[ωB97M-V//ωB97X-D3(BJ)] gaseous Ti(SiH3)(NMe2)3, name: tris(dimethylamido)(silyl)titanium: contribution of silicon 3p atomic orbitals to the molecular orbital that loses an electron on vertical ionization = 50 %, contribution of titanium 3d atomic orbitals to the molecular orbital that loses an electron on vertical ionization = 25 %, contribution of hydrogen 1s atomic orbitals to the molecular orbital that loses an electron on vertical ionization = 9 %, contribution of titanium 4s atomic orbitals to the molecular orbital that loses an electron on vertical ionization = 6 %, contribution of silicon 3s atomic orbitals to the molecular orbital that loses an electron on vertical ionization = 5 %, fraction of the vertically ionized orbital outside the occupied free-atom shells = 5 %